Computed values

Cl-doped wurtzite CdSe (P6₃mc) with Cl on 2.78% of the Se sites (4.9×10²⁰ cm⁻³), periodically repeated neutral impurity, at the pure host's r2SCAN+rVV10 lattice constants, SOC not included; HSE06 on r²SCAN geometries (remark: not checked against measurements); height of the Fermi level above the conduction band bottom for rigid-band doping of the pure crystal to the same free-electron density: 1.107 eV; rigid-band density of states at the Fermi level of the undoped host at the same electron concentration: 1e+21 per eV per cm³
Zn2SnO4 (P4122) with In replacing 12.5% of the Zn atoms, i.e. 3.1×10²¹ In atoms per cm³, neutral dopants periodically arranged on sites of symmetry 2 with 4-fold oxygen coordination, undoped lattice constants from r2SCAN, SOC omitted; HSE06 on r²SCAN geometries (remark: not checked against measurements; another form is close in energy, and other methods may prefer it; the Fermi level is uncertain); Fermi level position with respect to the conduction band edge (EF − Ec): 2.019 eV
MgZnO2, Pmc2₁ phase, with 12.5% of Mg replaced by Ce (2.6 × 10^21 cm^-3), ordered alloy, neutral dopants in a periodic supercell, undoped r2SCAN lattice parameters, without SOC; LAK on r²SCAN geometries (remark: not checked against measurements); height of the Fermi level above the conduction band bottom for rigid-band doping of the pure crystal to the same free-electron density: 1.553 eV; rigid-band density of states at the Fermi level of the undoped host at the same electron concentration: 3.4e+21 per eV per cm³
SrTiO3 in the cubic Pm-3m structure with 2.08% of the O atoms replaced by F (1.0×10²¹ cm⁻³), periodic dopants in charge state q = 0, undoped lattice parameters from r2SCAN, w/o SOC; TASK on r²SCAN geometries (remark: not checked against measurements; forms that distort the whole host were lower); height of the Fermi level above the conduction band bottom for rigid-band doping of the pure crystal to the same free-electron density: 0.137 eV; rigid-band density of states at the Fermi level of the undoped host at the same electron concentration: 1.5e+22 per eV per cm³
GaSb (F-43m) with Ge on 6.25% of the Ga sites (1.1×10²¹ cm⁻³), periodic array of neutral dopants, at the undoped r2SCAN+rVV10 lattice, no spin-orbit coupling; TASK on r²SCAN geometries (remark: not checked against measurements; the sampled k-points may miss some valleys); Fermi energy above the conduction band edge for jellium doping of the pure host to the same electron density: 0.682 eV
AlP (F-43m) with S replacing 1.56% of the P atoms (3.8×10²⁰ cm⁻³), periodic dopants in charge state q = 0, undoped lattice parameters from r2SCAN, w/o SOC; r²SCAN (remark: not checked against measurements); height of the Fermi level above the conduction band bottom for rigid-band doping of the pure crystal to the same free-electron density: 0.234 eV; rigid-band density of states at the Fermi level of the undoped host at the same electron concentration: 2.7e+21 per eV per cm³
R3m-phase InGaZnO4 doped on the In site at Ce/(Ce + In) = 11.1 at.% (1.4×10²¹ Ce atoms/cm³), crystalline, Ga and Zn in distinct layers, ordered neutral dopants, lattice constants fixed at pristine r2SCAN values, SOC neglected; r²SCAN (remark: not checked against measurements; dopant states pin the Fermi level, so the carrier count is an estimate); height of the Fermi level above the conduction band bottom for rigid-band doping of the pure crystal to the same free-electron density: 0.764 eV; rigid-band density of states at the Fermi level of the undoped host at the same electron concentration: 1.1e+21 per eV per cm³
GaN in the P63mc structure containing 6.1×10²⁰ zirconium impurities per cubic centimeter on 1.39% of the gallium lattice positions, periodic dopants in charge state q = 0, undoped lattice parameters from r2SCAN, w/o SOC; LAK on r²SCAN geometries (remark: not checked against measurements); Fermi energy above the conduction band edge for jellium doping of the pure host to the same electron density: 0.931 eV